{"compound": "diindium trisulfide", "space_group": "R3̄c", "system": "Re-for-In substitution (Re_In), substitution level 1/12", "method": "HSE06 hybrid DFT", "remark": "doubtful: it includes the strain energy of another functional's geometry", "substitution energy [eV]": 2.24}
{"compound": "TaLaBa₂O₆", "space_group": "R3̄", "system": "S-for-O substitution (S_O), substitution level 1/18", "method": "TM", "remark": "doubtful: it includes the strain energy of another functional's geometry", "substitution energy [eV]": 2.69}
{"compound": "TlSe-type GaInTe₂", "system": "Re-for-Ga substitution (Re_Ga), substitution level 1/8", "method": "PET-OMAD-S (machine-learned potential)", "substitution energy [eV]": 3.65}
{"compound": "ZnAl2O4 spinel", "space_group": "Fd-3m", "system": "Hf substituting for Al, 1 in 16", "method": "DFT-LDA", "remark": "doubtful: it includes the strain energy of another functional's geometry", "substitution energy [eV]": 2.42}
{"compound": "In₂Zn", "space_group": "Fm3̄m", "system": "Cd-for-In substitution (Cd_In), substitution level 1/16", "method": "vdW-DF-cx", "remark": "doubtful: it includes the strain energy of another functional's geometry", "substitution energy [eV]": 0.05}
{"compound": "Mn3FeP2", "space_group": "Pm", "system": "Cu substituting for Fe, 1 in 4", "method": "PET-OMat-S (machine-learned potential)", "substitution energy [eV]": 1.17}
{"compound": "In5Ga3As8", "space_group": "Pmm2", "system": "P substituting for As (site 1 of 6), 1 in 16", "method": "r2SCAN meta-GGA", "remark": "doubtful", "substitution energy [eV]": 0.00}
{"compound": "ZrHf₄S₅Se₅", "space_group": "Cm", "system": "As-for-Se substitution (As_Se) (site 5 of 5), substitution level 1/10", "method": "vdW-DF-C09", "remark": "doubtful: it includes the strain energy of another functional's geometry", "substitution energy [eV]": 2.09}
{"compound": "YTa2N4", "space_group": "Cmcm", "system": "O substituting for N (next to 3 Ta and 2 Y), 1 in 24", "method": "r2SCAN meta-GGA", "substitution energy [eV]": -2.39}
{"compound": "Cr3Si-type RhNb₃", "system": "Sn-for-Rh substitution (Sn_Rh), substitution level 1/8", "method": "PET-MAD-S 1.6 (machine-learned potential)", "substitution energy [eV]": 0.54}
{"compound": "Ir₃Ca₅O₁₂", "space_group": "P6̄2m", "system": "Ga-for-Ca substitution (Ga_Ca) (6-fold site), substitution level 1/10", "method": "r2SCAN meta-GGA", "substitution energy [eV]": 4.09}
{"compound": "HNiOCl", "space_group": "Cm", "system": "Pd substituting for Ni, 1 in 9", "method": "BEEF-vdW", "remark": "doubtful: it includes the strain energy of another functional's geometry", "substitution energy [eV]": 1.38}
{"compound": "BN", "space_group": "F-43m", "system": "In substituting for B, 1 in 27", "method": "DFT (PBEsol)", "substitution energy [eV]": 10.14}
{"compound": "Nb₃Ta₅C₂N₂", "space_group": "P3m1", "system": "Sb-for-Nb substitution (Sb_Nb) (site 1 of 3), substitution level 1/12", "method": "r2SCAN+rVV10", "substitution energy [eV]": 4.39}
{"compound": "IrCa₄O₆", "space_group": "R3̄c", "system": "Zr-for-Ca substitution (Zr_Ca) (6-fold site), substitution level 1/16", "method": "DFT-LDA", "remark": "doubtful: it includes the strain energy of another functional's geometry", "substitution energy [eV]": -2.28}
{"compound": "Ga₃InTe₃Se", "space_group": "P3m1", "system": "Hg-for-Ga substitution (Hg_Ga) (site 1 of 3), substitution level 1/12", "method": "optB88-vdW", "remark": "doubtful: it includes the strain energy of another functional's geometry", "substitution energy [eV]": 0.56}
{"compound": "Zn₃Rh₂Y", "space_group": "P6/mmm", "system": "Li-for-Zn substitution (Li_Zn), substitution level 1/18", "method": "r2SCAN meta-GGA", "substitution energy [eV]": 0.60}
{"compound": "zirconium triselenide", "space_group": "P2₁/m", "system": "Si-for-Se substitution (Si_Se) (site 2 of 3), substitution level 1/24", "method": "r2SCAN+rVV10", "substitution energy [eV]": 1.85}
{"compound": "Bi₂SrO₄", "space_group": "C2/m", "system": "Pd-for-Bi substitution (Pd_Bi) (site 2 of 2), substitution level 1/8", "method": "MACE-MPA-0 (machine-learned potential)", "remark": "doubtful: it includes the strain energy of another functional's geometry", "substitution energy [eV]": 2.64}
{"compound": "TiMo2TaSe8", "space_group": "Pmm2", "system": "Bi substituting for Mo (site 2 of 2), 1 in 8", "method": "r2SCAN meta-GGA", "remark": "doubtful: it includes the strain energy of another functional's geometry", "substitution energy [eV]": 2.81}
{"compound": "TaCo2Al", "space_group": "Fm-3m", "system": "V substituting for Co, 1 in 16", "method": "r2SCAN meta-GGA", "substitution energy [eV]": 1.25}
{"compound": "epsilon-iron monosilicide", "system": "Sn-for-Fe substitution (Sn_Fe), substitution level 1/16", "method": "PET-OMat-S (machine-learned potential)", "substitution energy [eV]": 3.62}
{"compound": "Zr2GaC", "space_group": "R3m", "system": "Li substituting for Ga, 1 in 7", "method": "r2SCAN+SOC", "substitution energy [eV]": 1.84}
{"compound": "Ga₃InP₂Sb₂", "space_group": "P4̄m2", "system": "Si-for-Ga substitution (Si_Ga) (next to 4 Sb), substitution level 1/12", "method": "optB88-vdW", "remark": "doubtful", "substitution energy [eV]": 1.05}